We ran PBEsol on HSE06 geometries on Fe on Ga's site in β-Ga2O3 [C2/m] (charge +1, spin 2, on the Ga site with 6 O at a mean 2.00 Å, about C1 symmetry, nucleus: Ga with 6 O at 1.92 to 2.15 Å, 3.11 Å from the atom with the most spin) (remark: the ground state is unsure) and found that its ⁶⁹Ga quadrupolar coupling constant CQ is 11.0 MHz and its integrated spin magnetization in the atom's Voronoi volume is 0.003 electrons.
We ran PBEsol on HSE06 geometries on a vacancy of Zn in InGaZnO4 [P2/m] (Ga and Zn ordered in rows, charge +1, spin 1/2, about C1 symmetry, nucleus: Ga with 5 O at 1.86 to 2.07 Å, 2.88 Å from the atom with the most spin) (remark: the state is in doubt) and found that its ⁶⁹Ga quadrupolar coupling constant CQ is 28.0 MHz and its integrated spin magnetization in the atom's Voronoi volume is 0.000 electrons.
We ran DD-PBE0 on HSE06 geometries on the gallium vacancy (VGa) in gallium nitride (charge 0, spin 3/2, about C3v symmetry, nucleus: Ga with 4 N at 1.94 to 1.96 Å, 4.93 Å from the atom with the most spin) and found that its ⁶⁹Ga quadrupolar coupling constant CQ is 4.03 MHz and its integrated spin magnetization in the atom's Voronoi volume is -0.001 electrons.